* Fe2PbI6 (space group C2/m, No. 12): r²SCAN+rVV10 (remark: doubtful) hole mass (harmonic mean over directions) 3.451 m_e